First-principles data

- PuGdO4 (I41/amd): r²SCAN+U magnetic moment 1.67 μB per atom
- RbFeF4 (P4/mmm): r²SCAN+U K/μ 3.32, longitudinal speed of sound 4.57 km s⁻¹, transverse elastic wave velocity vt 2.12 km s⁻¹, vm 2.39 km s⁻¹, θD 281 K, κph,min 0.77 W/(m·K)